Calculations on CsLiSi<sub>2</sub> (No. 227) with DFT (r2SCAN) yield a net magnetic moment of 0.00 μB/atom.